DFT results

compound; symmetry; system; theory; computed smallest direct gap [eV]
BaSrHf2O6; P4/mmm, No. 123; +2% biaxial strain in the (100) plane; PBE; 3.829